DFT results

Task: estimate the r²SCAN+rVV10 result for an O atom (bonded to C and Ru, and to 2 Mo of the surface) of intact adsorbed Ru(acac)3 on bare Mo(110) slab (coverage 0.65 × 10¹⁴ cm⁻²) (remark: partly dissociated, with a bond stretched by over 18%; at best metastable, as a reacted form is lower).
Answer: d(O–C) 1.42 Å, d(O–Ru) 2.32 Å, shortest O–Mo bond length to the surface 2.17 Å, length of the longest bond from oxygen to surface molybdenum 2.20 Å and height above the topmost non-hydrogen atom of the adsorbate-free surface 1.8 Å

Task: estimate the r²SCAN+rVV10 result for an O atom (bonded to C, and to Ti of the surface) of intact adsorbed acetone on TiO₂(101) (anatase, clean surface) (coverage 0.86 × 10¹⁴ cm⁻²).
Answer: d(O–C) 1.23 Å, length of the O-Ti bond to the substrate 2.16 Å and height above the topmost non-hydrogen atom of the adsorbate-free surface 1.2 Å

Task: estimate the r²SCAN+rVV10 result for an O atom (in C6H15O3Si; bonded to C and Si) of reacted Si(OEt)4 (split into C6H15O3Si (on Hf and O) and C2H5O (on Hf)) on clean monoclinic HfO₂(001) surface (coverage 0.95 × 10¹⁴ cm⁻²) (remark: the surface is metastable, as it has a lower form; other products may be lower).
Answer: d(O–C) 1.45 Å, d(O–Si) 1.61 Å and height above the topmost non-hydrogen atom of the adsorbate-free surface 2.7 Å

Q: What does r²SCAN+rVV10 give for an O atom (in C3H9OSi; bonded to C and Si; accepting an H bond from O) of the adsorbed product of the step O-H* + SiHMe(OEt)2 → O-SiHMe(OEt)* + EtOH on amorphous SiO2 with 4.1 OH per nm² (coverage 0.69 per nm²) (remark: one small patch, and a learned potential made the glass; the surface is metastable, as it has a lower form; the product may have lower forms)?
A: The d(O–C) is 1.45 Å, the d(O–Si) is 1.66 Å, the H-to-acceptor distance in the hydrogen bond received from oxygen is 1.70 Å and the height above the topmost non-hydrogen atom of the adsorbate-free surface is 0.1 Å.

Task: estimate the r²SCAN+rVV10 result for an O atom (bonded to C, and to Al of the surface) of intact adsorbed acetylacetone (enol) on hydroxylated (11̄02) surface of α-Al₂O₃ with OH coverages of 4.1 nm⁻² (terminal) and 4.1 nm⁻² (bridging) (coverage 0.82 × 10¹⁴ cm⁻²) (remark: at best metastable, as a reacted form is lower).
Answer: d(O–C) 1.26 Å, length of the O-Al bond to the substrate 1.86 Å and height above the topmost non-hydrogen atom of the adsorbate-free surface 0.1 Å

Q: What does r²SCAN+rVV10 give for an O atom (bonded to C and Al, and to Ge of the surface) of intact adsorbed AlMe2(OiPr) on clean Ge(100)-p(2×2) surface with asymmetric dimers (coverage 0.78 × 10¹⁴ cm⁻²)?
A: The d(O–C) is 1.46 Å, the d(O–Al) is 1.87 Å, the length of the O-Ge bond to the substrate is 1.93 Å and the height above the topmost non-hydrogen atom of the adsorbate-free surface is 1.2 Å.

Task: estimate the r²SCAN+rVV10 result for an O atom (in C2H5OZn; bonded to C and Zn, and to Zn of the surface) of the adsorbed product of the step O-ZnEt* + H2O2 → O-Zn(OEt)* + H2O (earlier: ZnEt2 binds at O-H and loses Et as C2H6) on hydroxylated wurtzite ZnO(0001) (5.6 bridging OH/nm²) (coverage 0.92 × 10¹⁴ cm⁻²) (remark: the slab has an unscreened polarization field; the product may have lower forms).
Answer: d(O–C) 1.41 Å, d(O–Zn) 1.98 Å, length of the O-Zn bond to the substrate 1.98 Å and height above the topmost non-hydrogen atom of the adsorbate-free surface 0.7 Å

Q: What does r²SCAN+rVV10 give for an O atom (in C9H21O3Ti; bonded to C and Ti; one of 3 alike) of the adsorbed product of the step Si-H* + Ti(OiPr)4 → Si-Ti(OiPr)3* + iPrOH on Si0.5Ge0.5(100)-(2×1), with one H on each dimer atom (coverage 0.82 per nm²) (remark: one random arrangement of the alloy; the product may have lower forms)?
A: The d(O–C) is 1.42 Å, the d(O–Ti) is 1.78 Å and the height above the topmost non-hydrogen atom of the adsorbate-free surface is 2.9 Å.